| formula | method | remark | result |
|---|---|---|---|
| iridium adatom on nickel (100) | r2SCAN+rVV10 | this method missed its lab check on barriers | hopping diffusion barrier in the easiest direction 1.175 eV; barrier for exchange with a surface atom 1.053 eV |
| one Ru adatom on 0.25 ML S/Pt(111) | DFT-PBEsol | not checked against measurements; the added element's arrangement is assumed | hopping diffusion barrier in the easiest direction 0.739 eV |
| titanium adatom on tantalum (100) | DFT-PBEsol | the same calculation in r2SCAN+rVV10 missed its lab check on barriers | hopping diffusion barrier in the easiest direction 0.496 eV |
| Mg/β-Mo2N(001) (single adatom, clean surface) | rev-vdW-DF2 | the same calculation in r2SCAN+rVV10 missed its lab check on barriers | hopping diffusion barrier in the easiest direction 0.363 eV |
| a single Ti adatom on Al(111) under 1.5% of biaxial tension | RPBE | not checked against measurements | hopping diffusion barrier in the easiest direction 0.188 eV; barrier for exchange with a surface atom 0.389 eV |
| individual Au adatom on Cu(100) at +3% (tensile) in-plane biaxial strain | r2SCAN+rVV10 | not checked against measurements | hopping diffusion barrier in the easiest direction 0.660 eV; barrier for exchange with a surface atom 0.680 eV |
| rhodium adatom on molybdenum (211) | RPBE | the same calculation in r2SCAN+rVV10 missed its lab check on barriers | hopping diffusion barrier in the easiest direction 0.388 eV; hopping diffusion barrier in the second easiest direction 1.353 eV; barrier for exchange with a surface atom 1.408 eV |
| a single Sb adatom on TiN(111), with a full layer of O in the places of the next N | RPBE | the same calculation in r2SCAN+rVV10 missed its lab check on barriers; an idealized termination | hopping diffusion barrier in the easiest direction 0.245 eV |
| individual Ti adatom on Au(111) at +1.5% (tensile) in-plane biaxial strain | DFT-PBEsol | not checked against measurements | hopping diffusion barrier in the easiest direction 0.108 eV; barrier for exchange with a surface atom 0.295 eV |
| single carbon adatom on a bare InP(110) surface | HSE06//r2SCAN+rVV10 | the same calculation in r2SCAN+rVV10 missed its lab check on barriers; the adatom is metastable, as it's lower once it enters or rearranges the surface; it may sink or react before it hops | hopping diffusion barrier in the easiest direction 1.312 eV |
| one rhodium atom adsorbed on a 1T-phase HfS2 monolayer | HSE06//r2SCAN+rVV10 | the same calculation in r2SCAN+rVV10 missed its lab check on barriers | hopping diffusion barrier in the easiest direction 0.863 eV |
| single phosphorus adatom on a bare TaC(100) surface | rev-vdW-DF2 | the same calculation in r2SCAN+rVV10 missed its lab check on barriers | hopping diffusion barrier in the easiest direction 0.906 eV |